When a 2D slab of VReS₄ (under an in-plane biaxial strain of +2%) is calculated with GGA-PBEsol, the hole mass (harmonic mean over directions) is 2.506 m_e, the energy relative to the unstrained cell is 10.43 meV/atom and the mean in-plane stress, positive in tension is 3.131 N/m.

When double perovskite Sr₂AlSbO₆ is calculated with WC, the hole mass (harmonic mean over directions) is 0.927 m_e.

We ran r²SCAN on rock-salt CaS [Fm-3m] and found that its hole mass (harmonic mean over directions) is 0.524 m_e.

We ran GGA-PBEsol on ZrS2 [Pca21] (+1.5% uniaxial strain along [100], other dimensions held) and found that its hole mass (harmonic mean over directions) is 0.345 m_e, its energy relative to the unstrained cell is 2.615 meV/atom and its uniaxial stress, positive in tension is 2.834 GPa.

We ran GGA-PBEsol on VPO₅ [C2/m] (+3% shear, axes [010] and [100]) and found that its hole mass (harmonic mean over directions) is 2.315 m_e, its energy relative to the unstrained cell is 0.349 meV/atom and its shear stress is 0.300 GPa.

We ran GGA-PBEsol on SnCSi2O8 [C2] (-2.25% biaxial strain in the (001) plane) (remark: doubtful) and found that its hole mass (harmonic mean over directions) is 3.388 m_e.

We ran GGA-PBEsol on In₂GaAl₂N₅ [R3m] and found that its hole mass (harmonic mean over directions) is 0.433 m_e.

We ran GGA-PBEsol on HfZrTi₂O₈ [Pm] (remark: doubtful) and found that its hole mass (harmonic mean over directions) is 1.199 m_e.